## PtAl (space group P2₁3, #198), unsupported (100) film with a thickness of 0.73 nm, made, 6 atomic layers, both faces Al/Pt-terminated and cut 0.92 Å above the next Al/Pt layer, with 4.2 H atoms/nm² adsorbed in an ordered layer on the top face, 300 K, current along the more conductive in-plane <100> axis
PBEsol on rescaled r2SCAN geometries results
remark: not checked against measurements
G_ball/W: 3.32 G₀/nm
area-specific ballistic conductance G_bal/A: 0.353 ×10¹⁵ S/m²
ratio of ballistic conductance per cross-sectional area to that of the bulk: 1.69
(σ/τ)/(σ/τ)_bulk at equal constant τ: 1.54
fraction of the adsorbate-free film's ballistic conductance along the same lattice direction: 0.722

## TaN (space group Fm3̄m, #225), unsupported (100) film with a thickness of 0.22 nm, made, 1 atomic layer, 300 K, current along [001]
PBEsol on rescaled r2SCAN geometries results
remark: not checked against measurements
G_ball/W: 5.73 G₀/nm
area-specific ballistic conductance G_bal/A: 2.03 ×10¹⁵ S/m²
ratio of ballistic conductance per cross-sectional area to that of the bulk: 1.35
(σ/τ)/(σ/τ)_bulk at equal constant τ: 0.820
relative contribution of the majority spin channel to the total ballistic conductance: 52 %